Calculated properties

Fe3Ni4Ga (space group I4/mmm) was studied in r2SCAN meta-GGA, where its density of states within about 0.2 eV of the Fermi level equals 0.532 states/eV per atom, its spin polarisation near the Fermi level equals -44.48 % and its largest spin moment on one atom equals 2.928 μB.